Calculated properties

With HSE06 ΔSCF on r2SCAN geometries, we obtain for an amorphous multicomponent oxide with In, Ga and Zn cations in a mole ratio of 5:1:3 (defect-free quenched configuration #5) (remark: such values missed their lab check; a learned potential made the glass) a change in the mean binding-energy difference O 1s less In 3d (relative to crystalline In2O3) of 0.02 eV, a change in the mean binding-energy difference O 1s less Ga 2p (relative to crystalline β-Ga2O3) of -0.31 eV and a change in the mean binding-energy difference O 1s less Zn 2p (relative to crystalline ZnO) of -0.35 eV.